Calculations on the band of the Hf-Cl stretch of Cl bonded to Hf (mixed with the motion of the slab's own bonds; the higher in wavenumber of 2 such; one mode per cell) at the reacting site after the step N-H* + HfCl4 → N-HfCl3* + HCl on dimerized Si(100)-(2×1) slab with one Si–NH2 and one Si–H bond per dimer (all Si–NH2 on the same side of the row) (1.2 nm² supercell) with GGA-PBEsol (remark: not checked against measurements; the product may have lower forms; less sure, as it couples to atoms that were held) yield an infrared intensity (per cell, field normal to the surface) of 33 km/mol.

Calculations on the band of the rock of CH3 bonded to O (4 modes per cell) at the reacting site after the step O-H* + SiPh(OMe)3 → O-SiPh(OMe)2* + MeOH on SiO2(101) (α-cristobalite, 4.9 single silanols/nm²) (1.6 nm² supercell) with r2SCAN+rVV10 (remark: not checked against measurements; the product may have lower forms) yield an infrared intensity (per cell, field normal to the surface) of 9.3 km/mol.